amorphous Ta2O5 surface at a coverage of 4.7 OH per nm², C atom (bonded to 2 H, C and S) of intact adsorbed EtSH, coverage 0.79 per nm² by HSE06 ΔSCF on r2SCAN+rVV10 geometries (remark: not checked against measurements; one small patch, and a learned potential made the glass; the surface is metastable, as it has a lower form) -> C 1s binding energy shift referenced to C bonded to 2 H, C and S in gaseous ethanethiol -1.02 eV
shorted capacitor of wurtzite Al0.67Sc0.33N (0001) on Pt(111) and under W-ended WN(0001), 8 cation planes thick, ordered alloy with zigzag chains of the rarer cation, fcc Pt and NiAs-type WN strained to fit the film, abrupt single-domain model by RPBE on r2SCAN+rVV10 geometries (remark: not checked against measurements) -> ferroelectric modulation of the two-interface mean electron barrier (P↑ minus P↓) 0.14 eV, areal energy difference ΔE/A (polarised up minus polarised down) 1.97 J m-2
amorphous InGaZnO4, O atom (bonded to 2 In and 1 Ga; 3.16 Å from the defect) at interstitial H (charge +1; as a hydroxyl; nearest metals Ga at 2.3 Å, In at 2.5 Å, Zn at 2.5 Å, In at 2.8 Å and In at 3.4 Å) by r²SCAN (remark: not checked against measurements; a learned potential made the glass; includes a lasting rearrangement of the glass; without the cell's charged background, about 0.2 eV higher per unit of positive charge; with the core hole its sign may differ) -> initial-state O 1s core-level shift (CLS) from the mean O binding energy in the defect-free film -0.77 eV, initial-state O 1s core-level binding energy shift relative to the same atom in the defect-free structure -0.19 eV
O interstitial in amorphous In-Ga-Zn-O (In:Ga:Zn = 3:1:1), at a site where it rests at charge 0 as a peroxide ion, with O bonded to Zn at 1.99 Å, In at 2.18 Å, and O bonded to In at 2.15 Å, In at 2.24 Å, In at 2.64 Å, Fermi level at the conduction band minimum, against ½O2 by DD-PBE0 (remark: a learned potential made the glass; not checked against measurements, and a related check on crystals missed; a single hole may be bound too weakly; one site in one model) -> ΔEf (charge -1) 0.32 eV
orthorhombic Ni2Si (Pnma), interstitial Cd diffusion, axes b < a < c by r²SCAN -> cadmium Bader net charge in the minimum-energy state 0.38 e, μ(Cd) in the lowest-energy state 0 Bohr magnetons, defect relaxation volume in the ground state 28.1 Å³, closest Cd-Si contact in the lowest-energy structure 2.57 Å, closest Cd-Ni contact in the lowest-energy structure 2.64 Å
tetragonal ordered Mg0.5Zn0.5Se (P-4m2), Al-for-Zn substitution, an ordered alloy, with the pure elements as reservoirs by r2SCAN+rVV10 with HSE06 band edges (remark: not checked against measurements) -> formation energy (EF = Eg/2) -0.53 eV, stable charge state q at midgap EF 1 e
zinc-blende GaAs (F-43m), interstitial Co, charge +1, spin 1, about Td symmetry, nucleus: Ga with 4 As at 2.45 to 2.46 Å, 8.39 Å from the atom with the most spin, mean of 24 alike by HSE06 (remark: the isotropic part lacks core polarization) -> ⁶⁹Ga A-tensor eigenvalue of least magnitude 0.96 MHz, intermediate-magnitude principal value of the ⁶⁹Ga hyperfine tensor 1.01 MHz, largest-magnitude principal value of the ⁶⁹Ga hyperfine tensor 1.18 MHz
Al4Sb3As (P-43m), I on Sb's site, an ordered alloy, with the pure elements as reservoirs by rev-vdW-DF2 with HSE06 band edges (remark: not checked against measurements) -> formation energy (EF = Eg/2) 1.11 eV, stable charge state q at midgap EF 2 e
H-terminated Si(100)-(2×1) with one H per dimer atom, reaction Si-H* + Cu(dmap)2 → Si-Cu(dmap)* + Hdmap (ligand exchange on a hydrogen-ended surface; dmap = 1-dimethylamino-2-propoxo), 1.18 nm² cell by r2SCAN+rVV10 (remark: not checked against measurements; a lower path may exist; crowded by its periodic images; the saddle may be that of another motion) -> Ea (relative to the adsorbed state) 0.58 eV, TS energy vs. separated reactants -0.08 eV, Eb,rev referenced to the adsorbed products 0.60 eV
zinc blende Zn0.67Mg0.33O with uncompensated vacancies on 4.17% of the O sites, stress-free, one quasi-random Zn32Mg16O46 cell by HSE06 on r2SCAN+rVV10 geometries (remark: this method missed its lab check) -> calculated Eg (counting any defect levels) 2.67 eV
4H-SiC, C self-interstitial adjacent to interstitial F, 4H polytype, charge -2, Cs symmetry, atom: the defect's F, with 4 Si and 6 C as neighbours by r²SCAN (remark: further local modes may be missing) -> largest principal self-force constant with all other atoms frozen 16.5 eV/Å², on-site force constant along the intermediate principal axis (all other atoms fixed) 13.7 eV/Å², self-force constant along the softest principal axis with the rest of the lattice frozen 9.95 eV/Å²
the reaction Al(CH3)3* + RuF5* → Al(CH3)3F* + RuF4* on Ru(0001) by harmonic transition-state theory on r2SCAN+rVV10//rev-vdW-DF2 (remark: the same calculation in rev-vdW-DF2 missed its lab check on barriers; a bond is so stretched that an adsorbate may be little more than its pieces; a pose with a barely broken bond is lower; a lower path, on which other bonds change too, may exist; the barrier may be far too high, as the top wasn't joined to the reactant; no saddle, as the path falls straight to the products; further bonds break past the saddle) -> log10 of the reverse rate constant in s⁻¹ at 300 °C, per site at unit coverages -8.6
hydroxylated α-Al2O3(0001) slab carrying 15.3 bridging OH groups per square nanometre, reaction O-H* + O-Al(OiPr)2* → (O)2Al(OiPr)* + iPrOH (later ligand exchange; following O-H* + Al(OiPr)3 → O-Al(OiPr)2* + iPrOH; the grafted Al is bonded to one O and two OH of the surface), 1.37 nm² cell by transition-state theory on rev-vdW-DF2//r2SCAN+rVV10 (remark: r2SCAN+rVV10 missed its lab check on barriers; the products lie above the transition state) -> decadic logarithm of the unimolecular rate constant in s⁻¹ for barrier crossing at 100 °C 9.0, decadic logarithm of the unimolecular rate constant in s⁻¹ for barrier crossing at 200 °C 9.8, decadic logarithm of the unimolecular rate constant in s⁻¹ for barrier crossing at 300 °C 10.3, decadic logarithm of the unimolecular rate constant in s⁻¹ for barrier crossing at 400 °C 10.7
gaseous Ga2(C6H14NO)2(Me)4 in the saturated vapor over solid Ga2(C6H14NO)2(Me)4 (C6H14NO has SMILES CC(C)N([O-])C(C)C), molecular crystal, space group P-1, 1 formula unit per primitive cell, hypothetical packing copied from the Al analogue by rev-vdW-DF2 (remark: this method missed its lab check on differences between like compounds; melting and decomposition are ignored; this method overstates metal-organics' vapor pressures, on average over tenfold; this functional's sublimation energies depend on the pseudopotentials) -> mole fraction at T(P_vap = 1 Torr) 0.42
CdTe (F-43m), in tension along [210], other stresses relaxed by r²SCAN -> E_strain at tensile strain ε = 15% 73.9 meV atom⁻¹, E_strain at tensile strain ε = 17.5% 97.1 meV atom⁻¹, E_strain at tensile strain ε = 20% 121.5 meV atom⁻¹, E_strain at tensile strain ε = 22.5% 146.2 meV atom⁻¹, E_strain at tensile strain ε = 25% 170.5 meV atom⁻¹, E_strain at tensile strain ε = 27.5% 193.8 meV atom⁻¹
bismuth cluster (n = 4) on a bare MgO(100) substrate, lowest heaped or upright form by r2SCAN+rVV10 -> shortest Bi-Bi internuclear distance in the cluster 2.97 Å, distance to the nearest surface O atom 3.27 Å, net Bader charge of the cluster -0.03 e, total Hirshfeld spin moment of the cluster 0.0 Bohr magnetons, cluster–substrate binding energy excluding the relaxation of the detached cluster (positive = bound) 0.82 eV
AlN (wurtzite), Ga content 16.7% and Gd content 16.7% of cation sites, stress-free, one quasi-random Al32Ga8Gd8N48 cell, uniform polarization reversal through the layered hexagonal structure by r2SCAN+rVV10 -> Ps along c (ΔP/2) 121.4 μC cm⁻², mean anion–cation relative displacement 1.189 Å, path-averaged dynamical charge of the anion -2.98 e
the reaction CCHCHCC* → CHCHC* + C2* on Al/Cu-terminated η2-CuAl(001) (axes b < c < a) by harmonic transition-state theory on rev-vdW-DF2 (remark: this method missed its lab check on barriers) -> base-10 logarithm of the forward reaction rate constant in s⁻¹ at 200 °C -4.7, base-10 logarithm of the forward reaction rate constant in s⁻¹ at 300 °C -1.7, base-10 logarithm of the forward reaction rate constant in s⁻¹ at 400 °C 0.4, log10 of the reverse rate constant in s⁻¹ at 300 °C, per site at unit coverages 8.4
HBr-covered GaN(10-10) (2.0 HBr/nm², initially bare), 0.99 nm² cell by HSE06//r2SCAN+rVV10 -> vacuum-level shift ΔE_vac from the unmodified surface, with the slab-interior potential as reference 0.84 eV
copper (111) (clean starting surface, added bromine coverage 6.1 nm⁻²), recoil ejection of CuBr from the surface, kick along the outward normal to the group CuBr as a whole with ligands that it shared with its neighbours, which has 9 Cu-Cu and 2 Br-Cu bonds to the surface and whose Cu lies 2.03 Å below the highest atom, 0.66 nm² cell at 0 K by r²SCAN -> mean length of its Cu–Cu bonds with the surface prior to the kick 2.51 Å, mean d_Br-Cu to the surface prior to the kick 2.50 Å, intra-group Cu-Br bond length in the unkicked structure 2.50 Å, net Bader charge on the group before the kick -0.29 e, Bader effective charge of the struck copper atom before momentum transfer 0.12 e, average Bader charge on the bonded Cu neighbours prior to recoil 0.09 e
2H-AlN, B-for-Al substitution adjacent to a Ge-for-Al substitution, charge 0, spin 1/2, about C1 symmetry, nucleus: Al with 4 N at 1.88 to 1.90 Å, 6.12 Å from the atom with the most spin by r2SCAN on HSE06 geometries (remark: this charge is never the stable one) -> ²⁷Al nuclear quadrupole coupling constant (NQCC) 2.14 MHz, site spin magnetisation (Voronoi-cell integration) 0.012 electrons
WC (P-6m2), Os migration by the interstitial mechanism by r²SCAN -> QTAIM (Bader) net atomic charge of Os at the saddle point -0.43 e, local magnetic moment on Os in the transition state 0 Bohr magnetons, transition-state relaxation volume 20.2 Å³, shortest Os-C interatomic distance at the saddle point 2.01 Å, shortest Os-W interatomic distance at the saddle point 2.30 Å
tetragonal ordered In0.5Al0.5P (P-4m2), Ge-for-Al substitution by r²SCAN -> number of unpaired electrons in the +1 charge state 0.0, number of unpaired electrons in the 0 charge state 1, number of unpaired electrons in the -1 charge state 0.0
barium and tungsten co-doped Hf0.5Zr0.5O2, monoclinic P21/c polymorph, 3.12% and 3.12% of cation sites respectively, stress-free, one quasi-random Hf15Zr15BaWO64 cell by r2SCAN+rVV10 -> average Bader charge per Ba atom 1.53 e, average Bader charge per Hf atom 2.72 e, average Bader charge per Zr atom 2.68 e, average Bader charge per W atom 3.13 e, average Bader charge per O atom -1.34 e
amorphous Ga-Zn mixed oxide with a molar Ga-to-Zn ratio of 1:5, O atom (bonded to 1 Ga and 2 Zn; 2.75 Å from the defect) at an O vacancy holding two H (charge 0; as two H on metals; the missing O was bonded to 1 Ga and 3 Zn; nearest metals Ga at 1.6 Å, Zn at 2.1 Å, Zn at 2.2 Å, Zn at 3.0 Å and Zn at 3.5 Å) by HSE06 on r2SCAN geometries (remark: such values missed their lab check; a learned potential made the glass; includes a lasting rearrangement of the glass; the sign means little, as η is near 1) -> ¹⁷O quadrupolar coupling constant C_Q 4.86 MHz
a-SiO2 with OH:Si = 1:6 (Si36O75H6 cell), reaction Si-OH + CH3OH → Si-OCH3 + H2O of one molecule with one Si-OH bond, at one 1.61 Å bond picked for a low transition state, with the attacked Si bonded to 4 O, and the leaving O to 1 H and 1 Si at an angle of 120° to the bond by rev-vdW-DF2 on r2SCAN+rVV10 geometries (remark: the same calculation in r2SCAN+rVV10 missed its lab check on reaction energies; the glass is a bond-switching model) -> E_products − E_reactants (free molecule and empty glass as reactants, byproduct removed to the gas phase) -0.09 eV
amorphous In-Zn mixed oxide with a molar In-to-Zn ratio of 2:1, Zn atom (bonded to 5 O at 2.00 to 2.24 Å), defect-free, quenched sample 4 by r2SCAN with semicore states (remark: such values missed their lab check; a learned potential made the glass) -> ⁶⁷Zn quadrupolar coupling constant C_Q 18.6 MHz
OH-terminated amorphous SiO2 (4.1 OH nm⁻²), band of the C-H stretch of CH3 bonded to C (one mode per cell) at the reacting site before the step (O)2Hf(NEtMe)2* + H2O → (O)2Hf(NEtMe)(OH)* + HNEtMe (earlier: Hf(NEtMe)4 binds at O-H and loses NEtMe as HNEtMe, then the grafted group loses NEtMe as HNEtMe to another O-H), 1.5 nm² cell by PBEsol (remark: such values missed their lab check in r2SCAN+rVV10; one small patch, and a learned potential made the glass) -> ν̃_harm 2999 cm-1
monoclinic ZrO2 (P21/c), C on O's site next to Mg on Zr's site, charge 0, spin 1, on the O site with 3 Zr at a mean 2.09 Å, about C1 symmetry, nucleus: Zr with 6 O at 2.04 to 2.32 Å and 1 C at 2.52 Å, 2.52 Å from the atom with the most spin by HSE06 (remark: the isotropic part lacks core polarization) -> ⁹¹Zr dipolar hyperfine term T (A∥ = a_iso + 2T) -5.10 MHz
O dangling bond (backed by one Si) with F in place of the O near the interface of SiO2 on Si0.5Ge0.5(001) strained to Si, 5.5 Å into the amorphous SiO2 from interface 1 by r²SCAN (remark: one site in one model; not checked against measurements) -> passivation energy relative to molecular F2 and O2, EF at Si0.5Ge0.5 mid-gap, negative when exothermic -2.64 eV
clean anatase TiO2(101), reaction MeOH → OMe* + H* (dissociative adsorption), 1.16 nm² cell by r2SCAN+rVV10 (remark: charges from the smooth valence density) -> net Bader charge of the reacting Ti at the TS 2.34 e, net Bader charge of the reacting H at the TS 0.65 e
Ti (P63/mmc), Si on Ti's site at the top of the slip by 1/3[-12-10] on (10-10) by r²SCAN (remark: this method probably overstates the magnetism) -> magnetic moment of the silicon atom on the lattice site closest to the fault 0.01 Bohr magnetons, magnetic moment of Si far from the fault 0.00 Bohr magnetons